Simulation summary

At the PET-OMat-S+D3(BJ) (machine-learned potential) level, AsBaCa$_{2}$P (P4mm) shows a Voigt–Reuss–Hill shear modulus of 8.14 GPa, a Hill Young's modulus E$_{H}$ of 22.29 GPa, an elastic stiffness c11 of 56.97 GPa, an elastic stiffness c12 of 8.00 GPa, an elastic stiffness c13 of 20.53 GPa and an elastic stiffness c33 of 43.14 GPa. According to DFT-LDA, O$_{4}$SiZr (F$\bar{4}$3m) (-1.5% biaxial strain in (110), no Poisson relaxation) has a total energy per atom referenced to zero strain of 7.751 meV/atom and a half-trace of the in-plane stress tensor (compression negative) of -3.713 GPa. According to DFT-LDA, ordered ZnS$_{0.5}$Te$_{0.5}$ (P3m1) (strained +3.38% in shear between [1$\bar{1}$00] and [11$\bar{2}$0]) (remark: doubtful: the gap is so narrow that the bands may be inverted) has a directional harmonic mean hole mass ⟨1/m$_{h}$*⟩⁻¹ of 0.206 m_e. According to revPBE, ThCr2Si2-type As$_{2}$BaPd$_{2}$ (I4/mmm) has an E$_{form}$ of -0.78 eV/atom. At the PW91 level, ordered Hf$_{0.25}$Ti$_{0.75}$O$_{2}$ (Cm) (remark: doubtful) shows a m$_{e}$* of 2.32 m_e. At the GGA-PBEsol level, Cu$_{2}$Se$_{2}$Tl (I4/mmm) (constrained to the Cu$_{2}$TlTe$_{2}$ lattice) shows a N(E) within ~0.2 eV of E$_{F}$ of 0.447 states/eV per atom. At the DFT-LDA level, ordered Hf$_{0.5}$Zr$_{0.5}$S$_{2}$ (P$\bar{3}$m1) (+4.5% biaxial strain in (0001), no Poisson relaxation) shows a total energy per atom referenced to zero strain of 43.80 meV/atom and a half-trace of the in-plane stress tensor (compression negative) of 6.865 GPa. At the PET-MAD-S 1.6 (machine-learned potential) level, AuCl$_{6}$GaRb$_{2}$ (Fm$\bar{3}$m) shows a V/N of 26.3 Å3/atom. According to r2SCAN+rVV10, Pb2ZrTiO6 (P4/mmm) has a V/N of 13.3 Å3/atom. According to rev-vdW-DF2, GeO$_{3}$Ti (R$\bar{3}$) (remark: doubtful) has a calculated band gap E$_{g}$ of 1.20 eV. According to SevenNet-l3i5 (machine-learned potential), NaO$_{6}$Si$_{2}$Y (P4/mmm) has a lowest ω$_{opt}$(Γ) (< 0 if imaginary) of 149.3 cm^-1. At the GGA-PBE level, OSm (P6$_{3}$/mmc) (at 12 GPa) shows a calculated band gap E$_{g}$ of 0.00 eV. According to MS2, TiTaNbCo9 (P4mm) has a N(E) within ~0.4 eV of E$_{F}$ of 0.619 states/eV per atom. At the MACE-MPA-0 (machine-learned potential) level, CTeZn$_{3}$ (Pmmm) shows a Voigt–Reuss–Hill shear modulus of 21.63 GPa and a Hill Young's modulus E$_{H}$ of 57.69 GPa. At the GGA-PBE level, PW (P$\bar{6}$m2) ((0001) in-plane biaxial strain of -1.5%) shows a N(E) within ~0.2 eV of E$_{F}$ of 0.354 states/eV per atom, an average Fermi velocity of 7.260 10⁵ m/s, a total energy per atom referenced to zero strain of 8.259 meV/atom and a half-trace of the in-plane stress tensor (compression negative) of -6.294 GPa. According to rVV10, vacancy-ordered double perovskite Cs$_{2}$I$_{6}$Sn has a calculated band gap E$_{g}$ of 0.00 eV.